According to DFT-LDA, polar orthorhombic ZrO2 with Te substituting for 3.12% of the cations (at zero stress, single quasirandom Zr31TeO64 supercell without domain walls, tensor axes: 1 long axis, 3 along P (P = 0 in fluorite)) (remark: not checked against measurements) has an elastic stiffness coefficient c11 (Voigt notation) of 395 GPa, an elastic stiffness coefficient c22 (Voigt notation) of 385 GPa, an elastic stiffness coefficient c33 (Voigt notation) of 366 GPa, an elastic stiffness coefficient c23 (Voigt notation) of 132 GPa, an elastic stiffness coefficient c13 (Voigt notation) of 128 GPa and an elastic stiffness coefficient c12 (Voigt notation) of 165 GPa.
According to r²SCAN, Ge- and Ti-codoped o-ZrO2 (Pca2₁), Ge at 3.12% and Ti at 3.12% of the cation sublattice (at zero stress, single quasirandom Zr30GeTiO64 supercell without domain walls, tensor axes: 1 long axis, 3 along P (P = 0 in fluorite)) (remark: not checked against measurements) has an elastic stiffness coefficient c11 (Voigt notation) of 282 GPa, an elastic stiffness coefficient c22 (Voigt notation) of 366 GPa, an elastic stiffness coefficient c33 (Voigt notation) of 375 GPa, an elastic stiffness coefficient c23 (Voigt notation) of 121 GPa, an elastic stiffness coefficient c13 (Voigt notation) of 81 GPa and an elastic stiffness coefficient c12 (Voigt notation) of 103 GPa.
According to r²SCAN, polar orthorhombic (Pca21) HfO2 with Mg on 6.25% of the cation sites and compensating vacancies on 3.12% of the O sites ((111) film at 0% biaxial strain, one quasi-random Hf30Mg2O62 cell, single domain, axis 1 the long one and 3 along the polarization as counted from fluorite) (remark: not checked against measurements) has an elastic stiffness coefficient c11 (Voigt notation) of 357 GPa, an elastic stiffness coefficient c22 (Voigt notation) of 389 GPa, an elastic stiffness coefficient c33 (Voigt notation) of 401 GPa, an elastic stiffness coefficient c23 (Voigt notation) of 130 GPa, an elastic stiffness coefficient c13 (Voigt notation) of 106 GPa and an elastic stiffness coefficient c12 (Voigt notation) of 136 GPa.
At the r2SCAN+rVV10 level, yttrium-doped Hf0.5Zr0.5O2 in the polar Pca2_1 phase, Y on 6.25% of cation sites with compensating V_O on 1.56% of O sites (coherently strained (001) film, +3% biaxial, disorder represented by one Hf15Zr15Y2O63 quasirandom cell, single ferroelectric domain, 1-axis long, 3-axis parallel to the fluorite-referenced polarization) (remark: not checked against measurements) shows an elastic stiffness coefficient c11 (Voigt notation) of 154 GPa, an elastic stiffness coefficient c22 (Voigt notation) of 332 GPa, an elastic stiffness coefficient c33 (Voigt notation) of 325 GPa, an elastic stiffness coefficient c23 (Voigt notation) of 96 GPa, an elastic stiffness coefficient c13 (Voigt notation) of 45 GPa and an elastic stiffness coefficient c12 (Voigt notation) of 27 GPa.